Calculations on a Ga atom (bonded to 5 O; to 4 O without the defect; 1.77 Å from the defect) at an O vacancy (charge +2; the missing O was bonded to 3 Ga; nearest metals Ga at 1.8 Å, Ga at 2.0 Å, Ga at 2.4 Å, Ga at 3.2 Å and Ga at 3.2 Å) in amorphous Ga-Zn oxide (Ga:Zn = 5:1) with LAK on r2SCAN geometries (remark: such values missed their lab check; a learned potential made the glass) yield a quadrupole coupling C_Q of ⁷¹Ga of -6.3 MHz.
Calculations on gaseous MoCp(OH)2 (name: (cyclopentadienyl)dihydroxomolybdenum) with G0W0@ωB97X-D3(BJ)//ωB97X-D3(BJ) (remark: not checked against measurements; a ground state's spin is unsure) yield a binding energy of occupied level 7 (counted from the highest, with levels of like energy grouped) of 11.3 eV, a binding energy of occupied level 8 (counted from the highest, with levels of like energy grouped) of 11.7 eV, a binding energy of occupied level 9 (counted from the highest, with levels of like energy grouped) of 12.1 eV, a binding energy of occupied level 10 (counted from the highest, with levels of like energy grouped) of 13.5 eV, a binding energy of occupied level 11 (counted from the highest, with levels of like energy grouped) of 13.6 eV and a binding energy of occupied level 12 (counted from the highest, with levels of like energy grouped) of 14.2 eV.